DFT results

formula; system; method; remark; +1/0 CTL referenced to the 4H-SiC VBM [eV]
a C vacancy near the interface of SiO2 on 4H-SiC(1-100); 0.2 Å into the 4H-SiC from interface 1, at a site bonded to 1 O + 3 Si; HISS; "one site in one model; the defect moves or rebonds away from this site; its rebonding leaves an atom further out short of a bond; the same calculation in HSE06 missed its lab check"; 1.93